First-principles data

r2SCAN gives Si2AsH4 (space group Fddd) a formation energy of -0.01 eV per atom. r2SCAN gives YTi31C31H (space group P4mm) a formation energy of -0.94 eV per atom. r2SCAN gives Sc4AlN3 (space group Cmcm) a formation energy of -1.73 eV per atom. HSE06 predicts that GaCrV3MoO9 (space group P321) has a formation energy of -2.36 eV per atom. r2SCAN predicts that LaPaO4 (space group Pbcm) has a formation energy of -3.83 eV per atom. r2SCAN gives NiCoTe4 (space group P2/m) a formation energy of -0.16 eV per atom. r2SCAN+rVV10 gives SbO(SO4)F (space group P21/c) a formation energy of -1.53 eV per atom. r2SCAN+rVV10 predicts that Ga8O11F2 (space group C2/m) has a formation energy of -2.21 eV per atom. r2SCAN+rVV10 gives Mg6NbSb2N9 (space group C2/m) a formation energy of -0.81 eV per atom. r2SCAN gives Pd2SbTe2 (space group P63/mmc) a formation energy of -0.38 eV per atom. r2SCAN predicts that Ti5C4O2 (space group R-3m) has a formation energy of -1.55 eV per atom. r2SCANh predicts that NaBiS2 (space group P41212) has a formation energy of -0.86 eV per atom.